DFT results

Q: What does r2SCAN meta-GGA give for Cu₂HgO₄ (copper mercury oxide) [P1̄]?
A: The formation energy is -0.48 eV/atom.

Q: What does r²SCAN+rVV10 give for AgZnGaTe₃ (silver zinc gallium telluride) [P4̄]?
A: The formation energy is -0.36 eV/atom.

Q: What does r2SCAN meta-GGA give for DyFe₄Si₂ (dysprosium iron silicide) [Pnnm] (spin polarisation off)?
A: The formation energy is -0.11 eV/atom.

Q: What does r²SCAN+rVV10 give for PrHoTe₂ (praseodymium holmium telluride) [R3m]?
A: The formation energy is -1.62 eV/atom.

Q: What does r²SCAN+U+rVV10 give for Ti₃GeO₈ [Cmmm]?
A: The formation energy is -2.94 eV/atom.

Q: What does r²SCAN+rVV10 give for RbCrSnS₄ (rubidium chromium tin sulfide) [Pm]?
A: The formation energy is -1.01 eV/atom.

Task: estimate the r2SCAN meta-GGA result for brezinaite (Cr₃S₄) [C2/m].
Answer: formation energy -1.02 eV/atom
As measured, Cr3S4 (C2/m) has a formation enthalpy of -599.2 kJ/mol (brezinaite, 298.15 K).

Task: estimate the r2SCAN meta-GGA result for Ga₂Ca₃Ge₄O₁₄ [C2].
Answer: formation energy -2.35 eV/atom

Q: What does r²SCAN+rVV10 give for In5Te3 [Cmcm]?
A: The formation energy is -0.21 eV/atom.

Task: estimate the r2SCAN meta-GGA result for Mg₂GaCr₃S₈ (magnesium gallium chromium sulfide) [R3̄m].
Answer: formation energy -1.18 eV/atom

Q: What does r²SCAN+rVV10 give for β-As₂Te₃?
A: The formation energy is 0.01 eV/atom.
Experimentally, As2Te3 (monoclinic, C2/m) has a formation enthalpy of -37.7 kJ/mol (298.15 K).

Task: estimate the r2SCAN meta-GGA result for the Sc-Fe-Ga-Al compound ScFe₄Ga₄Al₄ [I4/mmm].
Answer: formation energy -0.31 eV/atom

Q: What does HSE06 hybrid DFT give for KYW₂O₈ (potassium yttrium tungsten oxide) [C2/m]?
A: The formation energy is -2.57 eV/atom.

Q: What does HSE06 hybrid DFT give for Zn8TeS7 [F-43m]?
A: The formation energy is -0.89 eV/atom.

Q: What does r²SCANh give for La₂Ca₃SrAs₂O₁₂ [P1]?
A: The formation energy is -2.84 eV/atom.

Q: What does r²SCAN+rVV10 give for wurtzite HgSe [P63mc]?
A: The formation energy is -0.23 eV/atom.
When HgSe (sphalerite, F-43m) is measured, the formation enthalpy is -58.6 kJ/mol.

Q: What does r²SCAN+rVV10 give for TiDyO₃Cl [C2/m]?
A: The formation energy is -3.48 eV/atom.

Q: What does r2SCAN meta-GGA give for the Nd-Cd compound NdCd₆ [I4/mmm]?
A: The formation energy is -0.20 eV/atom.

Task: estimate the r2SCAN meta-GGA result for Ta2Pt3Se8 [Pbam].
Answer: formation energy -0.74 eV/atom

Task: estimate the r²SCAN+rVV10 result for RbLaSe4 [P4/nbm].
Answer: formation energy -1.42 eV/atom

Q: What does r2SCAN meta-GGA give for the Ni-Ga compound Ni₂Ga [P6₃/mmc]?
A: The formation energy is -0.30 eV/atom.

Q: What does r2SCAN meta-GGA give for Y₃InN (yttrium indium nitride) [Pm3̄m]?
A: The formation energy is -1.18 eV/atom.

Q: What does r2SCAN meta-GGA give for Ba3CdNb2O9 [P-3c1]?
A: The formation energy is -2.97 eV/atom.

Task: estimate the r2SCAN meta-GGA result for Pd₂BiTe (palladium bismuth telluride) [P6̄m2].
Answer: formation energy -0.35 eV/atom